compound, symmetry, system, functional, remark, highest Γ-point phonon frequency [cm⁻¹]
CdPbSTe, Pmm2, -, r²SCAN, without LO-TO splitting, 244
PdSe2Br6, P-1, at 4 GPa, PET-MAD-S 1.6+D3(BJ) (machine-learned potential), without LO-TO splitting, 287
Ca2PdNiZn, Imm2, "+3% biaxial strain in the (001) plane, other dimensions held", r²SCAN, without LO-TO splitting, 191
YZrAs2, R-3m, on the lattice of YZrP2, PET-OMAD-S (machine-learned potential), without LO-TO splitting, 273
CdMg3S2Te2, Pm, -, HSE, without LO-TO splitting, 347
ordered InAs0.8Sb0.2, I-4m2, +1.6% uniaxial strain along [001], SOGGA, without LO-TO splitting, 219
ordered In0.6Ga0.2Al0.2As, R3m, -, GGA-PBEsol, without LO-TO splitting, 355
CaCo2Si2, I4/mmm, +1% uniaxial strain along [110], r²SCAN, without LO-TO splitting, 398
CaZn7O8, P3m1, "+2.25% biaxial strain in the (10-10) plane, other dimensions held", r²SCAN, without LO-TO splitting, 529
AgCuHgSnTe4, I-4, at 6 GPa, r²SCAN, without LO-TO splitting, 211
SnPtS2Se2, C2/m, -0.8% uniaxial strain along [001], rVV10, without LO-TO splitting, 300
YScC, P2/m, -, HISS+SOC, without LO-TO splitting, 572
hexagonal beryllium nitride, -, -1.2% biaxial strain in the (0001) plane, PET-OMAD-S (machine-learned potential), without LO-TO splitting, 1073
NbIr3, Pm-3m, -, PET-OMAD-S (machine-learned potential), without LO-TO splitting, 164
SnSi4C, Imm2, at 12 GPa, GGA-PBEsol, without LO-TO splitting, 655
Sc4PdNi2Cu, R-3m, +1% biaxial strain in the (10-10) plane, GGA-PBEsol, without LO-TO splitting, 258
GeSn4C, Cm, -, PET-OMAD-S (machine-learned potential), without LO-TO splitting, 583
cubic trivanadium silicide, -, -, GGA-PBEsol, without LO-TO splitting, 353
V3Mo, Fm-3m, -, r²SCAN, without LO-TO splitting, 286
Rb2SrCd2S4, C2/m, +1% biaxial strain in the (001) plane, GGA-PBEsol, without LO-TO splitting, 290
Ba2TaSnO6, P4/mmm, -1.5% uniaxial strain along [110], r²SCAN, without LO-TO splitting, 625
titanium monophosphide, P-6m2, -, HSE, without LO-TO splitting, 343
antiperovskite Sr3PbO, -, -, vdW-DF2, without LO-TO splitting, 227
ordered Ba0.75Sr0.25GaSi, P-6m2, -2.25% uniaxial strain along [0001], r²SCAN, without LO-TO splitting, 350